Simulation summary

The (010) surface plane of orthorhombic Al2GaAs3 [Cmc2_1, #36] (10.4 Å film) was studied in HSE, where its electron affinity χ equals 3.6 eV. The (100) surface plane of monoclinic B5P2AsSb2 [C2, #5] (11.5 Å film) was studied in HISS, where its electron affinity χ equals 4.3 eV. A nanosheet of orthorhombic YFBr2 [Immm, #71] (1 layer) was studied in r²SCAN, where its electron affinity χ equals 3.5 eV. The (11-20) surface plane of rhombohedral LaCsSTe [R3m, #160] (4.5 Å film) was studied in r²SCAN, where its electron affinity χ equals 1.9 eV. The (11-20) surface plane of rhombohedral ZnK4Sb2 [R-3m, #166] (5.9 Å film) was studied in HSE, where its electron affinity χ equals 1.5 eV. A nanosheet of Sn3NbS8 was studied in HSE (remark: doubtful: the k-points may have missed a band edge, or a crossing of bands), where its electron affinity χ equals 5.8 eV. Within LDA, a neutral Si vacancy (site 2 of 2) in a sheet of SiAs2 (48-atom cell) is found to have an electron affinity χ of 4.9 eV. The (010) surface of In2B2PAs3 [Cm] (9.3 Å film) was studied in LDA, where its electron affinity χ equals 4.2 eV. The (100) surface plane of orthorhombic In5P2AsSb2 [Imm2, #44] (4.4 Å film) was studied in LDA, where its electron affinity χ equals 3.9 eV. Within rev-vdW-DF2, the (11-20) surface plane of rhombohedral TaKO3 [R-3, #148] (8.1 Å film) is found to have an electron affinity χ of 2.3 eV. The (10-11) surface plane of trigonal Ba2SeH2 [P-3m1, #164] (13.9 Å film) was studied in LDA, where its electron affinity χ equals 1.2 eV. Measurements on V2O5 (Pmmn) find an electron affinity of 6.46 eV. Within HSE06+D3(BJ), a sheet of V2O5 [P21/c] (1 layer) is found to have an electron affinity χ of 6.0 eV. Within HISS, the (010) surface plane of monoclinic ordered In0.5Al0.5Se [C2/c, #15] (12.1 Å film) is found to have an electron affinity χ of 5.2 eV. The (111) surface plane of fluorite-type UN2 (12.1 Å film) was studied in GGA-PBEsol, where its electron affinity χ equals 4.6 eV. Within r2SCAN+D3(BJ), a nanosheet of trigonal GeBiTe3 [P-31m, #162] (4 layers) is found to have an electron affinity χ of 4.3 eV. Within GGA-PBEsol, a nanosheet of Ga3InSe3S is found to have an electron affinity χ of 4.0 eV. Within r²SCAN, the (100) surface of Tl2HgSnTe4 [I-42m] (8.4 Å film) is found to have an electron affinity χ of 4.2 eV. Within sX-LDA, a nanosheet of trigonal Hf3S2SeTe3 [P31m, #157] (1 layer) (remark: doubtful: this k-mesh is coarse for a metal) is found to have an electron affinity χ of 5.0 eV. The (010) surface plane of monoclinic InCuSTe [Cc, #9] (12.4 Å film) was studied in GGA-PBEsol, where its electron affinity χ equals 4.2 eV. Within MGGAC, a nanosheet of monoclinic Mo2SSe2Te [Cm, #8] (2 layers) (remark: doubtful) is found to have an electron affinity χ of 4.6 eV. Within GGA-PBEsol, a nanosheet of SbSe2 is found to have an electron affinity χ of 4.1 eV. Within SOGGA, the (100) surface plane of tetragonal ordered Mg0.4Cd0.6S [I-4m2, #119] (4.1 Å film) is found to have an electron affinity χ of 3.6 eV. Within GGA-PBEsol, the (010) surface plane of monoclinic SnTa2O6 [C2/m, #12] (3.8 Å film) is found to have an electron affinity χ of 3.9 eV. The (100) surface of RbCa2Cl5 [Immm] (8.4 Å film) was studied in HSE, where its electron affinity χ equals 1.7 eV.